{"formula": "amorphous form of InGaZnO4", "case": "O atom (bonded to 2 Ga and 1 Zn at 1.83 to 1.95 Å), undefected host, quenched structure no. 1", "xc": "HSE06 on r²SCAN geometries", "remark": "such values missed their lab check; a learned potential made the glass", "¹⁷O quadrupolar coupling constant C_Q [MHz]": 5.11}